Calculated properties

* amorphous InGaZnO4, In atom (with a share of the trapped electrons; neighbours O at 2.21, 2.25, 2.26 and 2.28 Å; nearest metal In at 2.83 Å; 1.59 Å from the defect) at an O vacancy holding one H (charge -1; as H on metal; the missing O was bonded to 3 In and 1 Ga; nearest metals In at 1.6 Å, In at 1.8 Å, In at 2.2 Å, Zn at 3.5 Å and Ga at 3.6 Å): HSE06 on r2SCAN geometries (remark: such values missed their lab check, which had only other elements; a learned potential made the glass; metals trap two of the electrons, and in HSE06 such forms are almost never as stable as charge +1) indium-115 quadrupolar coupling C_Q -216 MHz, EFG tensor asymmetry 0.47